Compound, Space group, System, Theory, Remark, Result
orthorhombic CH3Cl, "Cmc2_1, no. 36", under 1.5 GPa pressure, PET-OMAD-S+D3(BJ) (machine-learned potential), -, average volume per atom 9.6 Å³/atom
rhombohedral InB6As7, "R3, no. 146", -, GFN1-xTB (tight binding), without LO-TO splitting, ω_max(Γ) 671 1/cm
orthorhombic Ta5VPtSb, "Pmm2, no. 25", -, PBEsol, without LO-TO splitting, ω_max(Γ) 252 1/cm
Na5AuAs2, R-3m, -, r2SCAN, -, incompressibility 30 GPa
Rb2LiCrH6, P-3m1, -, mTASK, -, electron effective mass 2.14 mₑ
Ti2VSn, P42/mmc, -, PBEsol, -, v_t (polycrystal) 1.941 km s⁻¹; elastic Debye temperature θ_D 257.2 K
Y2SnTe4, P1, Cm order, WC, -, calculated band gap E_g 0.66 eV
orthorhombic NbIrSi, "Imma, no. 74", -, r2SCAN, -, density 11.84 g/cm³; average nearest-neighbor distance 2.585 Å; a-axis length 4.925 Å; unit-cell parameter b 5.239 Å; lattice parameter c 6.811 Å; avg. NN distance at the Ir site (6 neighbors) 2.524 Å
tetragonal LaBiS, "P4/nmm, no. 129", -, vdW-DF-cx, "doubtful: the k-mesh, or the interpolation on it, may be too coarse", density of electronic states g(E) within roughly 0.2 eV on either side of the Fermi level 0.094 states/eV per atom
tetragonal Na2SnBrI3, "I4mm, no. 107", under 1.5 GPa pressure, vdW-DF-C09, -, m_h* (harmonic average over directions) 0.086 mₑ
cubic ZrTa3C4, "Pm-3m, no. 221", -, TM, -, density of electronic states g(E) within roughly 0.2 eV on either side of the Fermi level 0.284 states/eV per atom
triclinic C4H5NO4S, "P-1, no. 2", "biaxially strained by +4.5% in the (001) plane, cell otherwise fixed", HSE06+D3, -, average nearest-neighbor distance 1.201 Å; minimum distance from N to its nearest neighbors 1.042 Å; first-shell N bond distance (max.) 1.042 Å